AgTlTe (Pnma, orthorhombic)
functional: r2SCAN+rVV10
rms displacement at 298 K (Tl, a): 0.186 Å
rms displacement at 298 K (Tl, b): 0.173 Å
rms displacement at 298 K (Tl, c): 0.173 Å
rms displacement at 298 K (Ag, a): 0.235 Å
rms displacement at 298 K (Ag, b): 0.161 Å
rms displacement at 298 K (Ag, c): 0.176 Å